reaction SiH3CH3* → CH3* + SiH3* on Co/Si-terminated CoSi(100) precovered with 3.2 Me-amd per nm², 1.56 nm² cell, Me-amd: N,N'-dimethylacetamidinate; harmonic transition-state theory on optB88-vdW//rev-vdW-DF2 (remark: the same calculation in rev-vdW-DF2 missed its lab check on clean surfaces' barriers; it may split as it lands; the layer has a lower arrangement that the search missed); log10 of the forward rate constant in s⁻¹ at 200 °C -1.8; log10 of the forward rate constant in s⁻¹ at 300 °C 0.7; log10 of the forward rate constant in s⁻¹ at 400 °C 2.5